Computed values

Q: What does r2SCAN meta-GGA give for PdPtNi2Zn4 in Pmmm, #47 (1/1 superlattice)?
A: The formation energy is -0.4 eV per atom.

Q: What does DFT-LDA give for LaYNi2C4 in Pmm2, #25 (1/1 superlattice) (remark: doubtful: it includes the strain energy of another functional's geometry)?
A: The formation energy is -0.3 eV per atom.

Task: estimate the LAK result for ordered Cd0.5Hg0.5As2 in P222_1, #17 (2/2 superlattice) (remark: doubtful: it includes the strain energy of another functional's geometry).
Answer: formation energy 0.0 eV per atom

Task: estimate the WC result for ZrNbCN in Pmm2 (4 + 4 superlattice) (remark: doubtful: it includes the strain energy of another functional's geometry).
Answer: formation energy -1.3 eV per atom

Q: What does rev-vdW-DF2 give for a two-dimensional (2D) nanosheet of germanium carbide (GeC)?
A: The formation energy is 0.9 eV per atom.

Task: estimate the PBE+D3(BJ) result for ordered AgGa0.5Al0.5S2 in I-4, #82 (remark: doubtful: it includes the strain energy of another functional's geometry).
Answer: formation energy -0.7 eV per atom

Q: What does DFT (PBE) give for NiIr in Pmmm, #47 (3/3 superlattice)?
A: The formation energy is 0.0 eV per atom.

Task: estimate the DFT (PBE) result for NiWNb2Mo4 in P4/nmm, #129 (2/2 superlattice).
Answer: formation energy 0.1 eV per atom